Calculated properties

crystal & space group & system & method & remark & result \\
\hline
methylated amorphous SiO2 (a model of SiOCH), with 2.8 Si-CH3 and 1.4 OH per nm² & - & acetic acid adsorbed, 1.45 nm² cell & transition-state theory on ωB97M-V//r2SCAN+rVV10 & not checked against measurements; a lower, reacted state exists; one patch of a glass that a learned potential made; the slab may have a lower form & Arrhenius activation energy of molecular desorption (250 °C) 0.74 eV; log10 of the rate constant of molecular desorption in s⁻¹ (150 °C) 8.2; log10 of the rate constant of molecular desorption in s⁻¹ (250 °C) 9.9; log10 of the rate constant of molecular desorption in s⁻¹ (350 °C) 11.1; log10 of the rate constant of molecular desorption in s⁻¹ (450 °C) 11.9 \\
bare W(110) & - & reaction Hacac → C5H7O2* + H* (by C-H scission; Hacac = acetylacetone (enol)), 1.13 nm² cell & rev-vdW-DF2//r2SCAN+rVV10 & r2SCAN+rVV10 missed its lab check on barriers & activation barrier (from the adsorbed state) 0.18 eV; transition-state energy (relative to the separated reactants) -2.43 eV \\
CrB-type vanadium monoboride & - & - & r²SCAN & not checked against measurements & Fermi surface area summed over both spins 22.9 Å⁻²; mean Fermi velocity 4.68 ×10⁵ m/s; density of states at the Fermi level 0.285 states/(eV atom) \\
orthorhombic disilicon dinitride oxide & Cmc2$_{1}$ & migration of the Mn interstitial, path: the lowest for long-range travel along one line, charge +2 & GGA-PBEsol & the supercell may bias an open shell's anisotropy; not checked against measurements & slope of the migration barrier with tensile biaxial strain in the (001) plane -115 meV/%; slope of the migration barrier with tensile strain under uniaxial stress along [100] 17 meV/% \\
tetragonal molybdenum disilicide & I4/mmm & Au impurity, chemical-potential range limited by precipitation of the pure elements or by vacancies forming spontaneously, without other compounds as competing phases & optB86b-vdW on r2SCAN geometries & the same calculation in r2SCAN missed its lab check; may not be converged with the cell's size; this route is in doubt & equilibrium activation energy of diffusion by Mo vacancies, from its most stable site (Mo-rich) 11.05 eV; equilibrium activation energy of diffusion by Si vacancies, from its most stable site (Mo-rich) 2.40 eV; equilibrium activation energy of diffusion by Mo vacancies, from its most stable site (Si-rich) 7.76 eV; equilibrium activation energy of diffusion by Si vacancies, from its most stable site (Si-rich) 3.25 eV \\
InGaZnO$_{4}$ quenched into the amorphous state at 270 K ps⁻¹ & - & O atom (bonded to 1 In and 2 Ga; 3.08 Å from the defect) at an O vacancy (charge 0; the missing O was bonded to 1 In, 1 Ga and 2 Zn; nearest metals Ga at 1.5 Å, In at 1.9 Å, Zn at 2.2 Å, Zn at 2.5 Å and In at 3.5 Å) & HSE06 on r2SCAN geometries & such values missed their lab check; a learned potential made the glass & quadrupole coupling C_Q of ¹⁷O 4.97 MHz \\
SiBCN (amorphous, 8 at% H, model formula Si$_{28}$B$_{24}$N$_{54}$C$_{8}$H$_{10}$) & - & reaction Si-C + H2O → Si-OH + H-C of one molecule with one Si-C bond, 3 typical bonds, averaged & rev-vdW-DF2 on r2SCAN+rVV10 geometries & the same calculation in r2SCAN+rVV10 missed its lab check on reaction energies; the glass is a bond-switching model; this glass's gap and easiest reactions may be those of defects; many such bonds gave no path; at some sites the attacked bond doesn't fully break & reaction energy (from the free gas and the empty glass, negative if favourable) 1.70 eV \\
metathesis reaction WOCl$_{4}$ + BH$_{3}$ → WH(O)Cl$_{3}$ + BH$_{2}$Cl in the gas phase & - & - & ωB97X-D3(BJ) & - & W-H distance (new bond in the first product) 1.69 Å; W-H Mayer bond order (new bond in the first product) 0.91; Hirshfeld charge on the W in the first product 0.64 e \\
cubic zirconium mononitride & Fm-3m & H randomly substituted for N, defect-to-lattice-site ratio 12.0:100, corresponding to 24% of the nitrogen positions & GGA-PBEsol & - & density 7.18 g/cm³; volume change from the perfect crystal with as many sites (uncertain by 0.5 points or more) 0.0 % \\
SiFI* → SiF* + I* on the Si-terminated TaSi$_{2}$(10-12) surface & - & - & rev-vdW-DF2 & this method missed its lab check & activation barrier from the adsorbed reactant 0.10 eV \\
Si(100)(2×1) with 0.5 ML NH$_{2}$ and 0.5 ML H paired on each dimer, with NH$_{2}$ confined to one side of the row & - & Zr atom (bonded to 4 Cl, and to 2 N of the surface) of intact adsorbed ZrCl4, adsorbed at an areal density of 0.85/nm² & PBEsol ΔSCF on r2SCAN+rVV10 geometries & its lab check passed, but had no case like this; its calibration, in a metal, may not carry over; less sure, as electrons probably drifted into a level that the hole pulls down; less sure for a transition metal in a compound & core-level Zr 3d5/2 binding energy (from the vacuum level of the adsorbate-free surface, calibrated to one measured line) 185.84 eV \\
H-passivated Si(001)-2×1 & - & reaction GeH3SiH3(g) + H* → GeH3* + SiH4(g) (exchange with a surface group; the molecule's Ge atom gives one of its own H atoms to the leaving group, and takes the surface's) at a surface Ge atom next to Ge, lateral cell size 2.36 nm² & RPBE//r2SCAN+rVV10 & not checked against measurements & activation barrier (from the adsorbed state) 1.20 eV; transition-state energy (relative to the separated reactants) 1.62 eV; reverse barrier (from the adsorbed products) 1.73 eV; overall barrier (largest rise from any state to a later one, desorption included) 1.62 eV \\
gaseous BMe(PH3) & - & name: methyl(phosphine)boron & B2GP-PLYP-D3(BJ)//ωB97X-D3(BJ) & not checked against measurements; a ground state's spin is unsure & vertical ionization energy 6.60 eV; adiabatic electron affinity 0.22 eV \\
WO$_{3}$/W(110) interface with a thin melt-quenched WO$_{3}$ layer on bcc W & - & areal atomic density of layer 42 nm⁻², 2 samples averaged, 114 Å² periodic surface cell & PBEsol + Boltzmann transport & the same calculation in r2SCAN missed its lab check; a learned potential made the layer & diffuseness 1 - p of electron scattering (share of drift momentum lost, 0 if specular) 0.676; added resistivity times thickness per surface of a thick film (averaged over current directions) 9.07 μΩ cm nm; added resistivity times thickness per surface of a thick film (current along [001]) 11.47 μΩ cm nm; added resistivity times thickness per surface of a thick film (current along [1-10]) 6.67 μΩ cm nm \\
the reaction CHNH* → HCN* + H* on Si-terminated NbSi2(10-12) & - & - & RPBE//rev-vdW-DF2 & not checked against measurements & reaction energy (each species adsorbed separately) -0.16 eV \\
cubic indium(III) oxide & - & Cr$_{In}$, at the In site with 6 O neighbors (average distance 2.19 Å), spin moment 1 μB in the +2 charge state and 2 μB in the +1 charge state & r²SCAN & this method missed its lab check & transition level above valence band (+2/+1) 0.36 eV; transition level below conduction band (+2/+1) 1.31 eV \\